Calculated properties

[optPBE-vdW] ZrAuGaSn (Pmmm, No. 47): density of states within about 0.4 eV of the Fermi level = 0.454 states/eV per atom
[SCAN] Zr3Sc5Pb8 (Cm, No. 8): density of states within about 0.4 eV of the Fermi level = 0.557 states/eV per atom
[r2SCAN meta-GGA] Ti4VPd3 (P4/mmm, No. 123), v_Pd^× defect (site 2 of 2), calculated in a cell of 32 atoms: density of states within about 0.4 eV of the Fermi level = 1.109 states/eV per atom
[DFT (PBEsol)] stannite CFTS, Zn_Cu defect, sublattice concentration 1/8 (remark: not the ground state; doubtful: the moment doesn't fit the electron count, so bands are partly filled on this k-mesh): density of states within about 0.4 eV of the Fermi level = 0.395 states/eV per atom, spin polarisation near the Fermi level = -49.96 %, net spin moment of the cell = 14.51 μB, largest spin moment on one atom = 2.874 μB
[rVV10] HfZrNb2S8 (C2/m, No. 12), Br_S defect (site 1 of 4), sublattice concentration 1/16: density of states within about 0.4 eV of the Fermi level = 0.324 states/eV per atom
[HISS] Y2Ni4CuAs3 (P-4m2, No. 115): density of states within about 0.4 eV of the Fermi level = 0.306 states/eV per atom
[DFT (PBEsol)] AuInSn (P42/mmc), Ge substituting for Sn, 12.5% Ge: density of states within about 0.4 eV of the Fermi level = 0.359 states/eV per atom
[r2SCAN meta-GGA] cubic Laves phase YbFe2 (Fd-3m, No. 227), V_Yb^× defect, calculated in a cell of 24 atoms (remark: doubtful): density of states within about 0.4 eV of the Fermi level = 1.973 states/eV per atom